DFT results

bare TiN(100) slab, reaction Ru(acac)2(CO)2 → C12H13O6Ru* + H* (by C-H scission, with the H going to the surface's N; Ru(acac)2(CO)2 = bis(acetylacetonato)dicarbonylruthenium), surface cell area 1.78 nm² by optB88-vdW//r2SCAN+rVV10 (remark: r2SCAN+rVV10 missed its lab check on barriers) => transition-state energy (relative to the separated reactants) -1.89 eV
bare Ru(0001), reaction HfCl4 → HfCl3* + Cl* at a full inhibitor layer of (dimethylamino)dimethyl(octyl)silane (bound by SiMe2(nOct)(NMe2) → SiC12H28N* + ½ H2; 1.9 per nm²), less one molecule per cell,, 1.57 nm² cell by optB88-vdW//r2SCAN+rVV10 (remark: not checked against measurements; the inhibitors move aside, over an unknown barrier; the reference layer relaxed to a lower form) => reaction energy (from the separated reactants to the adsorbed products) -2.27 eV
OH-terminated amorphous SiO₂ (4.1 OH nm⁻²), reaction O-[C10H23Si]* + MoCl5 → O-MoCl4* + [C10H23Si]Cl at a full inhibitor layer of (dimethylamino)dimethyl(octyl)silane (bound by SiMe2(nOct)(NMe2) + H* → SiC10H23* + C2H7N; 2.8 per nm²), surface cell area 1.45 nm² by r2SCAN+rVV10 (remark: one patch of a glass that a learned potential made; the slab has a lower form) => reacting Si-Cl distance at the transition state 2.49 Å, reacting Mo-O distance at the transition state 2.21 Å, reacting Si-O distance at the transition state 2.06 Å, reacting Mo-Cl distance at the transition state 2.38 Å
bare (111) face of copper, reaction HfCp(NMe2)3 → Hf(C5H5)(NMe2)2* + NMe2* (HfCp(NMe2)3 = (cyclopentadienyl)tris(dimethylamido)hafnium) at a full inhibitor layer of (dimethylamino)dimethyl(octyl)silane (bound by SiMe2(nOct)(NMe2) → SiC12H28N* + ½ H2; 1.3 per nm²), 1.48 nm² surface unit cell, gas-phase pressure of 10 Pa by transition-state theory on optB88-vdW//r2SCAN+rVV10 (remark: not checked against measurements; an unconfirmed saddle; the product can fall back, so it assumes a further step that takes 1 s; with estimated vibrations) => log10 of the net rate per site in s⁻¹, ignoring competing reactions (150 °C) -33.9, log10 of the net rate per site in s⁻¹, ignoring competing reactions (250 °C) -30.7, log10 of the net rate per site in s⁻¹, ignoring competing reactions (350 °C) -28.5
a-HfO₂ with 6.7 F/nm², MoCl5 adsorbed on a full inhibitor layer of butanethiol (bound by BuSH + F* → C4H9S* + HF; 4.2 per nm²), less one molecule per cell,, surface cell area 1.19 nm² by HSE06-D3(BJ)//r2SCAN+rVV10 (remark: not checked against measurements; one patch of a glass that a learned potential made; the slab has a lower form) => molecular adsorption energy (negative if bound) -1.21 eV
bare (110) face of tungsten, reaction C11H26NSi* → C8H17* + C3H9NSi* at a full inhibitor layer of (dimethylamino)dimethyl(octyl)silane (bound by SiMe2(nOct)(NMe2) → SiC11H26N* + CH3*; 1.3 per nm²), surface cell area 1.48 nm² by rev-vdW-DF2//r2SCAN+rVV10 (remark: r2SCAN+rVV10 missed its lab check on layers' densities and losses; the products may lie far above their lowest places) => reaction energy (to the adsorbed products) -0.09 eV
disordered RuO₂/Ru(0001) with 3.8 OH nm⁻², a stand-in for ruthenium's native oxide, bis(ethylcyclopentadienyl)ruthenium adsorbed on a full inhibitor layer of acetylacetone (enol) (bound by Hacac + OH* → C5H7O2* + H2O; 2.5 per nm²), surface cell area 1.57 nm² by transition-state theory on optB88-vdW//r2SCAN+rVV10 (remark: not checked against measurements; its electronic state is in doubt; one patch of a glass that a learned potential made; with estimated vibrations) => Arrhenius activation energy of molecular desorption (250 °C) 1.50 eV, log10 of the rate constant of molecular desorption in s⁻¹ (150 °C) 0.4, log10 of the rate constant of molecular desorption in s⁻¹ (250 °C) 3.8, log10 of the rate constant of molecular desorption in s⁻¹ (350 °C) 6.1
β-Si3N4(0001) with 6.0 OH and 6.0 NH per nm², carrying the product of Mo(cht)(CO)3 → Mo(cht)(CO)2* + CO, H2 adsorbed, 1.50 nm² cell by r2SCAN+rVV10 (remark: the precursor's own reaction is doubtful; the slab has a lower form) => shortest distance from the molecule's H to the surface's O 2.73 Å, net Bader charge of the adsorbed molecule 0.00 e